DFT results

PBEsol run on Ta5W4Pd (P4/mmm), (110) surface, 9.1 Å film finished: surface energy = 2.9 J/m2
PBEsol run on hexagonal Sn3Mg6Sr2 (P-62m), (10-10) facet, 14.9-Å-thick slab finished: surface energy = 0.6 J/m2
PBEsol run on monoclinic Sc3AsTe (P21/m), (010) facet, 5.9-Å-thick slab finished: surface energy = 1.3 J/m2
LDA run on trigonal Nb3TiC2P2 (P3m1), (11-20) facet, 8.1-Å-thick slab (remark: doubtful: it includes the strain energy of another functional's geometry) finished: surface energy = 3.0 J/m2
MEAM (force field) run on orthorhombic CoTi (Pnma), (100) facet, 7.8-Å-thick slab finished: surface energy = 2.7 J/m2
PBEsol run on orthorhombic K2CsBr3 (Immm), (010) facet, 3.4-Å-thick slab finished: surface energy = 0.1 J/m2
HSE12+SOC run on tetragonal MoW2ZrN2 (P4mm), (110) facet, 6.4-Å-thick slab (remark: doubtful: it includes the strain energy of another functional's geometry) finished: surface energy = 2.2 J/m2
LDA+U run on Mg3V2O8 (R-3m), (0001) surface, 4.6 Å film (remark: doubtful: it includes the strain energy of another functional's geometry) finished: surface energy = 2.3 J/m2
r2SCAN run on tetragonal LaCaSe2 (I41/amd), (001) facet, 14.8-Å-thick slab finished: surface energy = 0.5 J/m2
r2SCAN run on tetragonal Ru2ZrSi2 (I4/mmm), (100) facet, 4.1-Å-thick slab finished: surface energy = 2.4 J/m2
r2SCAN run on Zr4AuAg (P4/mmm), (110) surface, 4.6 Å film finished: surface energy = 1.7 J/m2
PBEsol run on tetragonal Sn2Mg2Ba (P4/nmm), (100) facet, 4.9-Å-thick slab finished: surface energy = 0.7 J/m2
PBEsol run on Mg4IrPtAl2 (P-6m2), (11-20) surface, 4.3 Å film finished: surface energy = 1.3 J/m2
rSCAN run on orthorhombic ordered GaP0.6As0.4 (Imm2), (100) facet, 7.8-Å-thick slab (remark: doubtful: it includes the strain energy of another functional's geometry) finished: surface energy = 0.8 J/m2
MACE-MPA-0 (machine-learned potential) run on tetragonal CoV8 (I4/mmm), (110) facet, 6.2-Å-thick slab finished: surface energy = 2.6 J/m2
PET-OMat-S (machine-learned potential) run on rhombohedral BiCa2Sb (R3m), (11-20) facet, 4.9-Å-thick slab finished: surface energy = 0.6 J/m2
SG4 run on Ba6NiCu (P-31c), (11-20) surface, 7.6 Å film (remark: doubtful: it includes the strain energy of another functional's geometry) finished: surface energy = 0.5 J/m2
MACE-MPA-0 (machine-learned potential) run on tetragonal VMgGe (P4/nmm), (100) facet, 9.5-Å-thick slab finished: surface energy = 1.3 J/m2
PET-OMAD-S (machine-learned potential) run on tetragonal CuRu2Ti3 (P4/mmm), (110) facet, 8.6-Å-thick slab finished: surface energy = 2.1 J/m2
r2SCAN run on hexagonal Sn3Pd2 (P63/mmc), (0001) facet, 13.0-Å-thick slab finished: surface energy = 0.9 J/m2
SCAN+rVV10 run on Pb3SeTe2 (P4/nmm), (100) surface, 11.3 Å film (remark: doubtful: it includes the strain energy of another functional's geometry) finished: surface energy = 0.4 J/m2
SG4 run on hexagonal Ir3Ru (P63/mmc), (0001) facet, 10.9-Å-thick slab (remark: doubtful: it includes the strain energy of another functional's geometry) finished: surface energy = 2.8 J/m2
HSE06 run on monoclinic Bi5Y6Te (C2/m), (010) facet, 13.2-Å-thick slab (remark: doubtful: it includes the strain energy of another functional's geometry) finished: surface energy = 1.1 J/m2
HSE06 run on VW8 (I4/mmm), (100) surface, 9.4 Å film (remark: doubtful: it includes the strain energy of another functional's geometry) finished: surface energy = 4.5 J/m2